Calculated properties

GFN1-xTB (tight binding) run on ordered Sn0.25Si0.25Ge0.5 (space group P-4m2, tetragonal), -2% uniaxial strain along [100] finished: wavenumber of the lowest-lying optical phonon at the Brillouin zone centre (negative if imaginary) = 46.56 cm^-1
PBEsol run on Ru3HgC (space group Pm-3m, cubic), -3% uniaxial strain along [110] finished: DOS near EF (about ±0.2 eV) = 1.319 states/eV per atom, energy difference ΔE with respect to the unstrained lattice = 12.01 meV/atom, σ (uniaxial, tension positive) = -9.861 GPa
PBE run on Ni2GeAs (space group Pmmn, orthorhombic) finished: V/N = 14 Å3/atom
PBEsol run on Hf2ZrSnO8 (space group P1, triclinic), +0.8% uniaxial strain along [001] finished: V/N = 12 Å3/atom
r2SCAN run on WTi3Si3Ge (space group Pm) finished: V/N = 15 Å3/atom
PBEsol run on silicon(IV) selenide (SiSe2) (space group C2, monoclinic), -2% biaxial strain in the (001) plane finished: longest Si bond length in the first coordination shell = 2.316 Å, εzz (z normal to the (001) plane) = 0.879 %
PBE run on ordered Si0.5Ge0.5 (space group Cm, monoclinic) finished: unit-cell parameter a = 13.17 Å, unit-cell parameter b = 3.970 Å, cell length c = 9.716 Å, ρ = 3.785 g/cm3, average nearest-neighbor distance = 2.407 Å, conventional-cell β = 119.5 degrees
PET-OMat-S (machine-learned potential) run on ScAuP (space group P-62m, hexagonal) finished: E_f = -0.8 eV per atom